Calculated properties

[DFT-PBE] Fe3Co (Cmmm), (010) surface, 4.0 Å film: total magnetic moment per atom = 2.5 Bohr magnetons per atom
[DFT-PBEsol] Co5Pt (P2/m, #10), (001) surface, 6.1 Å thick film: total magnetic moment per atom = 1.6 Bohr magnetons per atom
[DFT-PBE] MnTe2 (manganese ditelluride), thin film exposing the (001) face, roughly 8 angstroms thick: total magnetic moment per atom = 1.0 Bohr magnetons per atom
[DFT-PBE] RhCo2 (P-3m1, #164), (10-10) surface, 4.5 Å thick film: total magnetic moment per atom = 1.5 Bohr magnetons per atom
[WC] CoNi4 (C2/m): total magnetic moment per atom = 0.8 Bohr magnetons per atom
[DFT-PBEsol] NiO (nickelous oxide), thin film exposing the (001) face, ≈8 Å thick, Ni → Mg substitution at the outermost Ni sites: total magnetic moment per atom = 0.5 Bohr magnetons per atom
[rVV10] MnZnCl4 (C2/m, #12), nanosheet, thickness 1 layer: total magnetic moment per atom = 0.8 Bohr magnetons per atom
[DFT-r2SCAN] HoBi (holmium monobismuthide) (Fm-3m, #225): total magnetic moment per atom = 2.0 Bohr magnetons per atom